{"compound": "WO3", "space_group": "P4/nmm", "method": "PET-OMAD-S (machine-learned potential)", "total energy with respect to the P21/c structure [meV per atom]": 4.21}
{"compound": "trigonal SiSe₂", "space_group": "P3̄m1, #164", "method": "SevenNet-0 (machine-learned potential)", "remark": "doubtful: it includes the strain energy of another functional's geometry", "total energy with respect to the P21/c structure [meV per atom]": 102.7}
{"compound": "cubic C₆N₄", "space_group": "P4̄3m, #215", "method": "rev-vdW-DF2", "total energy with respect to the P21/c structure [meV per atom]": -314.3}
{"compound": "1T-SnSe2", "space_group": "P-3m1", "method": "r2SCAN+rVV10", "remark": "doubtful: it includes the strain energy of another functional's geometry", "total energy with respect to the P21/c structure [meV per atom]": -92.20}